First-principles data

Compound & Symmetry & Case & Method & Remark & Density of states within about 0.4 eV of the Fermi energy [states/eV per atom] \\
\hline
Zr5Al4 & P6_3/mcm & substitutional In impurity at the Al site (13-fold site), 1 out of 16 & MS-B86bl & - & 0.849 \\
Mg11PbNb4Ir16 & I4/mmm & - & LDA & - & 0.211 \\
Ta2Pd & Fmmm & neutral Ta on the Pd site, 27-atom supercell & r2SCAN & - & 0.793 \\
ZrTi3CrC5 & R3m & neutral C vacancy (site 1 of 5), 40-atom cell & PBEsol & doubtful: the cells may differ in a second way, such as a distortion that only some of them made, so their differences needn't come from the stated change & 0.363 \\
Ti3PtC2 & P6_3/mmc & substitutional Si impurity at the C site, 1 out of 16 & r²SCAN+D3(BJ)+SOC & - & 0.516 \\
YCo2P2 & P-3m1 & substitutional Bi impurity at the P site, 1 out of 12 & HSE06 & - & 0.423 \\
TaW3Se6Te2 & Pmm2 & - & r²SCAN+rVV10 & - & 0.229 \\
BaRuRhP2 & I-4m2 & neutral interstitial B atom, 25-atom supercell & HISS & - & 0.230 \\